Simulation summary

Compound & Space group & System & Theory & Remark & Change in the relaxed work of separation per Au atom (its segregation energy from the crystal to the new surface, negative if it embrittles) [eV] & Relative change in the relaxed work of separation (from the pure crystal's) [%] \\
\hline
Rh & Fm-3m & cleavage through a sheet of Au on Rh sites in the (111) plane, 4.0 Au per nm² or 1 per 4 primitive cells of the plane, neutral cell, cut between atomic planes 2.19 Å apart & r²SCAN+rVV10 on r²SCAN geometries & the same calculation in r2SCAN missed its lab check; r2SCAN probably overstates the clean faces' magnetism & -1.09 & -13.1 \\